Relaxed structures from a DFT study of these cases:
- H2O adsorbed on a full inhibitor layer of pyridine (bound by pyridine → C5H4N* + H*; 3.8 per nm²) on bare C54-TiSi2(001)
- the reaction C5H4N* + H2O → pyridine + OH* at a full inhibitor layer of pyridine (bound by pyridine → C5H4N* + H*; 3.8 per nm²) on bare C54-TiSi2(001)

They can include metastable forms and reference structures, such as a clean host or a free molecule. Learned potentials proposed many of the starting structures, and made any amorphous part.

A slab (C30H32N6OSi64Ti32), relaxed in r2SCAN+rVV10 with the first 48 atoms held:
165
Lattice="12.5473 0 0 -1.763 12.492 0 0 0 27.5" pbc="T T F"
Si 4.962 0.254 6
Ti 2.242 0.781 6
Si 12.07 1.307 6
Si 9.447 1.816 6
Ti 6.727 2.342 6
Si 4.008 2.869 6
Si 1.384 3.377 6
Ti 11.212 3.904 6
Si 8.493 4.43 6
Si 5.869 4.939 6
Ti 3.15 5.465 6
Si 0.43 5.992 6
Si 10.354 6.5 6
Ti 7.634 7.027 6
Si 4.915 7.553 6
Si 2.292 8.062 6
Ti -0.428 8.588 6
Si 9.4 9.115 6
Si 6.776 9.623 6
Ti 4.057 10.15 6
Si 1.338 10.676 6
Si -1.286 11.184 6
Ti 8.542 11.711 6
Si 5.822 12.238 6
Ti 0 0 8.127
Si 9.828 0.527 8.127
Si 7.204 1.035 8.127
Ti 4.485 1.562 8.127
Si 1.765 2.088 8.127
Si 11.689 2.596 8.127
Ti 8.97 3.123 8.127
Si 6.25 3.65 8.127
Si 3.627 4.158 8.127
Ti 0.907 4.684 8.127
Si 10.735 5.211 8.127
Si 8.112 5.719 8.127
Ti 5.392 6.246 8.127
Si 2.673 6.773 8.127
Si 0.049 7.281 8.127
Ti 9.877 7.808 8.127
Si 7.158 8.334 8.127
Si 4.534 8.842 8.127
Ti 1.815 9.369 8.127
Si -0.905 9.896 8.127
Si 9.019 10.404 8.127
Ti 6.299 10.931 8.127
Si 3.58 11.457 8.127
Si 0.956 11.965 8.127
Si 3.554 0.513 10.223
Si 0.919 1.032 10.244
Si 5.393 2.561 10.234
Si 4.474 5.217 10.222
Si 1.804 5.743 10.25
Si 9.096 6.629 10.183
Si 0.857 8.337 10.234
Si 9.884 11.448 10.237
Ti 6.262 0.025 10.334
Ti 10.751 1.556 10.345
Si 8.042 2.068 10.258
Ti 2.673 3.143 10.303
Si -0.033 3.642 10.29
Si 9.888 4.105 10.283
Ti -0.873 6.201 10.307
Si 6.2 7.368 10.256
Ti 8.124 9.322 10.267
Si 5.399 9.905 10.301
Si 2.744 10.434 10.275
Ti 0.026 10.931 10.279
Si 7.19 11.934 10.281
Ti 7.172 4.685 10.36
Ti 3.562 7.847 10.363
Si 10.778 8.818 10.36
Si 7.925 7.359 12.007
Si 3.297 1.728 12.214
Si 11.424 0.177 12.302
Ti 4.926 3.87 12.295
Si 4.058 6.315 12.324
Si 7.851 10.723 12.312
Ti 8.576 0.718 12.426
Ti 0.596 2.295 12.433
Si 7.736 3.199 12.358
Si -0.291 4.815 12.42
Ti 1.396 7.041 12.392
Si 11.393 7.561 12.405
Si 0.555 9.583 12.359
Ti 10.494 10.261 12.43
Si 4.869 11.095 12.386
Si -0.271 12.335 12.379
Si 2.279 4.588 12.527
Ti 9.381 5.33 12.452
Ti 2.251 11.747 12.48
Si 5.916 1.498 12.565
Si 10.491 2.967 12.558
Ti 5.833 8.59 12.574
Si 3.096 9.256 12.572
Si 6.671 5.497 13.023
H 4.67 7.28 13.41
H 6.861 10.002 13.352
H -0.496 10.065 13.498
H 5.734 11.915 13.467
H 0.696 11.805 13.588
H 6.007 4.169 13.802
C 10.665 7.937 14.131
C 2.406 3.775 14.24
N 10.065 9.162 14.209
N 9.439 1.165 14.349
C 10.332 2.225 14.307
N 1.556 2.69 14.33
C 5.651 0.935 14.364
N 2.073 7.537 14.404
C 2.944 8.598 14.357
N 2.963 12.423 14.458
N 6.511 7.839 14.558
O 9.472 5.171 14.653
C 6.595 6.47 14.659
H 9.498 4.231 14.893
H 8.702 5.562 15.096
H 3.87 4.982 15.231
C 3.216 4.121 15.322
H 11.543 6.343 15.254
C 11.024 7.287 15.32
H 6.951 2.267 15.41
H 11.64 3.489 15.432
C 9.754 9.7 15.401
H 9.278 10.677 15.369
C 9.256 0.514 15.517
H 0.869 1.107 15.472
C 6.214 1.479 15.519
C 1.534 1.965 15.467
C 10.947 2.655 15.488
C 3.526 9.074 15.528
H 6.605 9.652 15.531
H 4.206 9.915 15.462
H 6.807 12.166 15.482
H 1.157 6.094 15.559
C 1.811 6.957 15.589
C 6.636 8.576 15.673
H 1.82 11.22 15.685
C 2.579 11.993 15.674
C 6.661 5.872 15.92
H 6.64 4.786 15.979
C 3.169 3.381 16.497
C 10.723 7.849 16.546
C 2.312 2.281 16.563
C 10.058 9.077 16.592
C 9.867 0.891 16.696
C 10.718 2.003 16.693
C 4.879 0 16.845
C 5.841 1.01 16.768
C 2.354 7.404 16.778
C 3.226 8.494 16.751
C 6.773 8.03 16.936
C 6.753 6.645 17.073
H 3.798 3.646 17.34
H 2.258 1.662 17.449
H 11.009 7.343 17.462
H 9.8 9.549 17.531
H 9.669 0.331 17.602
H 11.208 2.333 17.601
H 6.278 1.428 17.668
H 2.103 6.9 17.702
H 3.668 8.873 17.665
H 6.877 8.685 17.792
H 2.773 12.104 17.796
H 6.82 6.179 18.049

A slab (C30H32N6OSi64Ti32), relaxed in r2SCAN+rVV10 with the first 48 atoms held:
165
Lattice="12.5473 0 0 -1.763 12.492 0 0 0 27.5" pbc="T T F"
Si 4.962 0.254 6
Ti 2.242 0.781 6
Si 12.07 1.307 6
Si 9.447 1.816 6
Ti 6.727 2.342 6
Si 4.008 2.869 6
Si 1.384 3.377 6
Ti 11.212 3.904 6
Si 8.493 4.43 6
Si 5.869 4.939 6
Ti 3.15 5.465 6
Si 0.43 5.992 6
Si 10.354 6.5 6
Ti 7.634 7.027 6
Si 4.915 7.553 6
Si 2.292 8.062 6
Ti -0.428 8.588 6
Si 9.4 9.115 6
Si 6.776 9.623 6
Ti 4.057 10.15 6
Si 1.338 10.676 6
Si -1.286 11.184 6
Ti 8.542 11.711 6
Si 5.822 12.238 6
Ti 0 0 8.127
Si 9.828 0.527 8.127
Si 7.204 1.035 8.127
Ti 4.485 1.562 8.127
Si 1.765 2.088 8.127
Si 11.689 2.596 8.127
Ti 8.97 3.123 8.127
Si 6.25 3.65 8.127
Si 3.627 4.158 8.127
Ti 0.907 4.684 8.127
Si 10.735 5.211 8.127
Si 8.112 5.719 8.127
Ti 5.392 6.246 8.127
Si 2.673 6.773 8.127
Si 0.049 7.281 8.127
Ti 9.877 7.808 8.127
Si 7.158 8.334 8.127
Si 4.534 8.842 8.127
Ti 1.815 9.369 8.127
Si -0.905 9.896 8.127
Si 9.019 10.404 8.127
Ti 6.299 10.931 8.127
Si 3.58 11.457 8.127
Si 0.956 11.965 8.127
Si 3.557 0.512 10.236
Si 0.923 1.023 10.247
Si 5.395 2.565 10.243
Si 4.494 5.219 10.234
Si 1.82 5.732 10.239
Ti -0.856 6.18 10.246
Si 9.116 6.661 10.177
Si 6.159 7.375 10.237
Si 0.859 8.335 10.222
Ti 6.268 0.026 10.347
Si 8.047 2.071 10.26
Ti 2.682 3.141 10.312
Si -0.022 3.634 10.285
Si 9.897 4.107 10.273
Si 10.772 8.816 10.341
Ti 8.124 9.316 10.27
Si 5.389 9.909 10.309
Si 2.737 10.438 10.29
Ti 0.023 10.926 10.297
Si 9.891 11.43 10.25
Si 7.196 11.925 10.293
Ti 10.763 1.548 10.373
Ti 7.174 4.7 10.376
Ti 3.547 7.856 10.369
Si 7.802 7.278 11.935
Si 3.323 1.742 12.231
Si 11.438 0.132 12.325
Ti 4.969 3.887 12.309
Si 4.03 6.312 12.326
Si 11.414 7.491 12.3
Si 7.858 10.702 12.328
Ti 8.606 0.727 12.434
Ti 0.587 2.3 12.43
Si 7.803 3.225 12.372
Si -0.298 4.846 12.389
Ti 9.411 5.396 12.392
Ti 1.382 7.026 12.366
Si 0.535 9.554 12.352
Si 4.863 11.093 12.409
Si -0.286 12.337 12.398
Si 2.283 4.579 12.529
Ti 10.473 10.182 12.459
Ti 2.238 11.745 12.512
Si 5.954 1.514 12.574
Si 10.478 3.03 12.578
Ti 5.808 8.6 12.59
Si 3.057 9.233 12.609
Si 6.839 5.41 13.191
H 4.668 7.24 13.41
H 6.877 9.98 13.371
H -0.535 9.989 13.541
H 5.762 11.919 13.467
H 0.661 11.8 13.622
H 6.006 4.156 13.875
C 10.345 7.549 13.854
N 9.951 8.846 14.108
C 10.316 2.308 14.33
N 1.514 2.703 14.341
C 2.35 3.796 14.26
C 5.672 0.961 14.373
N 9.476 1.216 14.367
N 1.917 7.518 14.396
C 2.805 8.565 14.397
N 2.963 12.473 14.482
H 10.519 5.544 14.642
N 6.404 7.836 14.598
C 6.548 6.484 14.747
C 10.175 6.562 14.837
H 3.752 5.051 15.281
C 9.512 9.163 15.333
H -0.329 10.282 15.296
H 7 2.29 15.391
H 11.57 3.63 15.449
C 3.109 4.181 15.364
C 9.293 0.573 15.538
H 0.825 1.117 15.482
C 6.246 1.52 15.515
C 1.471 1.989 15.484
C 10.906 2.773 15.505
H 0.787 6.175 15.478
H 6.245 9.676 15.512
H 9.268 10.21 15.495
H 6.875 12.201 15.503
C 1.483 7.004 15.558
C 3.259 9.076 15.609
H 3.946 9.912 15.595
C 6.3 8.607 15.693
H 1.759 11.355 15.749
C 2.553 12.091 15.707
C 6.47 5.919 16.022
H 6.552 4.84 16.115
C 9.683 6.899 16.089
O -0.163 10.208 16.249
H 0.212 9.324 16.342
C 9.393 8.235 16.353
C 3.038 3.456 16.546
C 2.21 2.334 16.599
C 9.877 0.984 16.719
C 10.692 2.122 16.71
C 5.853 1.093 16.773
C 1.893 7.496 16.785
C 2.801 8.556 16.811
C 4.859 0.118 16.868
H 9.554 6.14 16.851
C 6.227 8.096 16.974
C 6.287 6.715 17.142
H 9.062 8.559 17.33
H 3.629 3.748 17.407
H 2.144 1.718 17.487
H 9.693 0.428 17.629
H 11.163 2.473 17.62
H 6.298 1.522 17.665
H 1.509 7.054 17.696
H 6.12 8.77 17.815
H 3.134 8.974 17.754
H 2.725 12.265 17.825
H 6.212 6.273 18.129

A slab (C25H27N5OSi64Ti32), relaxed in r2SCAN+rVV10 with the first 48 atoms held:
154
Lattice="12.5473 0 0 -1.763 12.492 0 0 0 27.5" pbc="T T F"
Si 4.962 0.254 6
Ti 2.242 0.781 6
Si 12.07 1.307 6
Si 9.447 1.816 6
Ti 6.727 2.342 6
Si 4.008 2.869 6
Si 1.384 3.377 6
Ti 11.212 3.904 6
Si 8.493 4.43 6
Si 5.869 4.939 6
Ti 3.15 5.465 6
Si 0.43 5.992 6
Si 10.354 6.5 6
Ti 7.634 7.027 6
Si 4.915 7.553 6
Si 2.292 8.062 6
Ti -0.428 8.588 6
Si 9.4 9.115 6
Si 6.776 9.623 6
Ti 4.057 10.15 6
Si 1.338 10.676 6
Si -1.286 11.184 6
Ti 8.542 11.711 6
Si 5.822 12.238 6
Ti 0 0 8.127
Si 9.828 0.527 8.127
Si 7.204 1.035 8.127
Ti 4.485 1.562 8.127
Si 1.765 2.088 8.127
Si 11.689 2.596 8.127
Ti 8.97 3.123 8.127
Si 6.25 3.65 8.127
Si 3.627 4.158 8.127
Ti 0.907 4.684 8.127
Si 10.735 5.211 8.127
Si 8.112 5.719 8.127
Ti 5.392 6.246 8.127
Si 2.673 6.773 8.127
Si 0.049 7.281 8.127
Ti 9.877 7.808 8.127
Si 7.158 8.334 8.127
Si 4.534 8.842 8.127
Ti 1.815 9.369 8.127
Si -0.905 9.896 8.127
Si 9.019 10.404 8.127
Ti 6.299 10.931 8.127
Si 3.58 11.457 8.127
Si 0.956 11.965 8.127
Si 3.553 0.517 10.229
Si 0.912 1.036 10.242
Si 5.398 2.572 10.233
Si 4.458 5.236 10.222
Si 1.8 5.753 10.248
Si 0.873 8.351 10.243
Si 10.794 8.82 10.236
Ti 8.109 9.338 10.236
Si 9.881 11.435 10.245
Si 8.047 2.08 10.264
Ti 2.674 3.153 10.313
Si -0.037 3.626 10.265
Si 9.878 4.177 10.298
Ti 7.176 4.687 10.339
Ti -0.869 6.211 10.267
Si 8.947 6.744 10.265
Si 5.398 9.868 10.298
Si 2.733 10.426 10.285
Ti 0.018 10.928 10.303
Si 7.192 11.934 10.304
Ti 6.264 0.018 10.36
Ti 10.747 1.554 10.369
Si 6.343 7.267 10.36
Ti 3.563 7.85 10.352
Si 3.311 1.741 12.225
Si 11.458 0.142 12.327
Ti 4.942 3.902 12.295
Si -0.281 4.799 12.35
Si 4.067 6.376 12.338
Si 11.248 7.662 12.283
Si 8.669 7.993 12.31
Ti 8.566 0.733 12.435
Ti 0.58 2.31 12.432
Si 7.757 3.247 12.363
Ti 1.293 7.039 12.395
Si 0.501 9.577 12.404
Ti 10.468 10.148 12.384
Si 7.9 10.694 12.357
Si 4.862 11.034 12.405
Si -0.27 12.363 12.38
Si 10.436 2.987 12.549
Si 2.283 4.613 12.541
Ti 5.957 8.571 12.538
Ti 2.237 11.74 12.498
Si 5.912 1.515 12.576
Ti 9.476 5.478 12.609
Si 3.052 9.221 12.61
Si 6.698 5.729 12.753
H 4.654 7.354 13.437
H 6.901 10.01 13.377
H 5.746 11.878 13.459
H 6.086 4.368 13.631
H -0.611 10.034 13.604
H 0.66 11.815 13.611
C 10.283 2.277 14.314
N 1.524 2.721 14.344
C 2.368 3.808 14.261
C 5.653 0.938 14.371
N 9.443 1.186 14.369
O 9.677 5.536 14.44
N 1.882 7.553 14.419
C 2.84 8.532 14.393
C 6.725 6.515 14.512
N 6.615 7.867 14.524
N 2.981 12.41 14.461
H 9.579 4.82 15.074
H 3.81 5.033 15.266
H 6.931 2.288 15.422
H 11.522 3.626 15.415
C 3.16 4.166 15.351
C 9.272 0.549 15.542
H 0.826 1.142 15.483
C 6.208 1.485 15.527
C 1.491 2 15.481
C 10.87 2.761 15.484
H 0.743 6.245 15.536
H 4.214 9.699 15.537
H 6.863 12.17 15.515
C 1.507 7.013 15.591
C 3.451 8.931 15.578
H 6.652 9.618 15.612
H 6.863 4.734 15.687
C 6.831 5.817 15.713
C 6.72 8.537 15.68
H 1.866 11.176 15.683
C 2.611 11.964 15.675
C 3.108 3.426 16.525
C 2.26 2.319 16.584
C 9.851 0.98 16.72
C 10.65 2.125 16.698
C 5.842 1.006 16.774
C 2.063 7.403 16.795
C 3.062 8.376 16.789
C 3.138 12.469 16.848
C 6.934 6.508 16.913
C 6.902 7.898 16.894
H 3.723 3.697 17.375
H 2.201 1.7 17.469
H 9.67 0.433 17.636
H 11.109 2.498 17.607
H 6.271 1.43 17.675
H 1.724 6.943 17.714
H 3.526 8.696 17.715
H 7.059 5.972 17.847
H 7.005 8.482 17.799
H 2.806 12.07 17.798

A slab (C25H27N5OSi64Ti32), relaxed in r2SCAN+rVV10 with the first 48 atoms held:
154
Lattice="12.5473 0 0 -1.763 12.492 0 0 0 27.5" pbc="T T F"
Si 4.962 0.254 6
Ti 2.242 0.781 6
Si 12.07 1.307 6
Si 9.447 1.816 6
Ti 6.727 2.342 6
Si 4.008 2.869 6
Si 1.384 3.377 6
Ti 11.212 3.904 6
Si 8.493 4.43 6
Si 5.869 4.939 6
Ti 3.15 5.465 6
Si 0.43 5.992 6
Si 10.354 6.5 6
Ti 7.634 7.027 6
Si 4.915 7.553 6
Si 2.292 8.062 6
Ti -0.428 8.588 6
Si 9.4 9.115 6
Si 6.776 9.623 6
Ti 4.057 10.15 6
Si 1.338 10.676 6
Si -1.286 11.184 6
Ti 8.542 11.711 6
Si 5.822 12.238 6
Ti 0 0 8.127
Si 9.828 0.527 8.127
Si 7.204 1.035 8.127
Ti 4.485 1.562 8.127
Si 1.765 2.088 8.127
Si 11.689 2.596 8.127
Ti 8.97 3.123 8.127
Si 6.25 3.65 8.127
Si 3.627 4.158 8.127
Ti 0.907 4.684 8.127
Si 10.735 5.211 8.127
Si 8.112 5.719 8.127
Ti 5.392 6.246 8.127
Si 2.673 6.773 8.127
Si 0.049 7.281 8.127
Ti 9.877 7.808 8.127
Si 7.158 8.334 8.127
Si 4.534 8.842 8.127
Ti 1.814 9.369 8.127
Si -0.905 9.896 8.127
Si 9.019 10.404 8.127
Ti 6.299 10.93 8.127
Si 3.58 11.457 8.127
Si 0.956 11.965 8.127
Si 3.553 0.517 10.229
Si 0.911 1.036 10.243
Si 5.397 2.572 10.233
Si 4.459 5.235 10.223
Si 1.801 5.753 10.248
Si 0.875 8.351 10.244
Si 10.793 8.824 10.234
Ti 8.107 9.338 10.232
Si 9.879 11.435 10.244
Si 8.049 2.078 10.262
Ti 2.674 3.153 10.312
Si -0.036 3.627 10.265
Si 9.878 4.174 10.294
Ti 7.174 4.688 10.337
Ti -0.87 6.21 10.268
Si 8.941 6.749 10.276
Si 5.397 9.869 10.297
Si 2.733 10.425 10.286
Ti 0.018 10.929 10.305
Si 7.196 11.93 10.308
Ti 6.266 0.019 10.361
Ti 10.747 1.556 10.371
Si 6.344 7.269 10.356
Ti 3.564 7.849 10.354
Si 3.313 1.743 12.224
Si 11.453 0.14 12.326
Ti 4.944 3.901 12.296
Si -0.279 4.799 12.348
Si 4.068 6.374 12.338
Si 11.261 7.666 12.275
Si 8.682 8.022 12.319
Ti 8.57 0.732 12.437
Ti 0.579 2.311 12.432
Si 7.767 3.247 12.358
Ti 1.3 7.041 12.396
Si 0.508 9.58 12.406
Ti 10.474 10.15 12.385
Si 7.909 10.678 12.362
Si 4.863 11.033 12.407
Si -0.27 12.367 12.382
Si 2.281 4.612 12.543
Ti 5.952 8.569 12.532
Ti 2.238 11.743 12.498
Si 5.916 1.516 12.578
Si 10.427 2.99 12.553
Ti 9.484 5.493 12.603
Si 3.054 9.225 12.612
Si 6.702 5.718 12.758
H 4.662 7.35 13.435
H 6.892 10.008 13.373
H 5.748 11.877 13.461
H 6.087 4.368 13.639
H -0.607 10.034 13.609
H 0.662 11.819 13.611
C 10.266 2.287 14.319
N 1.514 2.724 14.347
C 2.369 3.802 14.262
C 5.657 0.936 14.372
N 9.459 1.175 14.37
O 9.754 5.592 14.438
N 1.897 7.548 14.419
C 2.849 8.533 14.394
C 6.749 6.517 14.508
N 6.602 7.868 14.52
N 2.982 12.412 14.461
H 9.609 6.385 14.962
C 3.175 4.145 15.347
H 3.835 5.003 15.26
H 6.947 2.276 15.423
H 11.411 3.707 15.425
C 9.295 0.535 15.542
H 0.799 1.154 15.487
C 6.221 1.477 15.527
C 1.477 2.001 15.482
C 10.823 2.8 15.489
H 0.778 6.221 15.535
H 4.218 9.706 15.537
H 6.904 12.142 15.513
C 1.533 6.998 15.59
C 3.461 8.932 15.578
H 6.622 9.621 15.604
H 7.024 4.747 15.676
C 6.931 5.827 15.704
C 6.723 8.543 15.672
H 1.867 11.177 15.683
C 2.616 11.961 15.675
C 3.125 3.398 16.517
C 2.26 2.305 16.58
C 9.86 0.982 16.72
C 10.62 2.154 16.699
C 5.861 0.99 16.773
C 2.092 7.386 16.794
C 3.083 8.368 16.788
C 3.153 12.457 16.847
C 7.055 6.524 16.899
C 6.968 7.913 16.879
H 3.754 3.655 17.361
H 2.199 1.685 17.464
H 9.693 0.432 17.637
H 11.056 2.546 17.612
H 6.3 1.405 17.674
H 1.764 6.916 17.712
H 3.549 8.687 17.714
H 7.238 5.995 17.827
H 7.08 8.502 17.78
H 2.826 12.053 17.797
